bixbyite diindium trioxide (Ia$\bar{3}$, No. 206), Fe at the In position (Fe$_{\mathrm{In}}$), charge +1, spin 2, on the In site with 6 O at a mean 2.19 Å, about C2 symmetry, nucleus: In with 6 O at 2.16 to 2.32 Å, 3.81 Å from the atom with the most spin, mean of 2 alike / DD-PBE0 on HSE06 geometries / quadrupole coupling eQVzz/h of ¹¹⁵In 187 MHz / net spin on the atom (in its Voronoi cell) 0.003 electrons